With DFT-HSE06, we obtain for the carbon-carbon pair (C$_{O}$–C$_{O}$) in monoclinic zirconium(IV) oxide (charge +1, spin 1/2, on the O site with 3 Zr at a mean 2.09 Å and the O site with 3 Zr at a mean 2.09 Å, about C1 symmetry, nucleus: O with 4 Zr at 2.13 to 2.34 Å, 2.74 Å from the atom with the most spin) a p contribution to the site's PAW-sphere spin magnetisation of 0.007 electrons.
With DFT-HSE06, we obtain for the vacancy-hafnium pair (V$_{Ga}$–Hf$_{Ga}$) in beta-gallium sesquioxide (space group C2/m) (charge 0, spin 1, on the Ga site with 4 O at a mean 1.84 Å and the Ga site with 4 O at a mean 1.84 Å, about C2h symmetry, nucleus: O with 4 Ga at 1.88 to 2.10 Å, 2.77 Å from the atom with the most spin, mean of 4 alike) a p contribution to the site's PAW-sphere spin magnetisation of 0.020 electrons.
With DFT-HSE06, we obtain for a Bi atom occupying an Al lattice site in alpha-aluminum(III) oxide (space group No. 167) (charge +1, spin 1/2, about C3 symmetry, nucleus: O with 3 Al at 1.87 to 2.01 Å and 1 Bi at 2.22 Å, 2.22 Å from the atom with the most spin, mean of 3 alike) a p contribution to the site's PAW-sphere spin magnetisation of 0.050 electrons.
Calculations on S on O's site next to Zr on Hf's site in monoclinic HfO2 (space group P21/c) (charge +1, spin 1/2, on the O site with 3 Hf at a mean 2.08 Å, about C1 symmetry, nucleus: O with 3 Hf at 2.08 to 2.14 Å, 2.58 Å from the atom with the most spin) with DFT-HSE06 (remark: this charge is never the stable one) yield a p contribution to the site's PAW-sphere spin magnetisation of 0.021 electrons.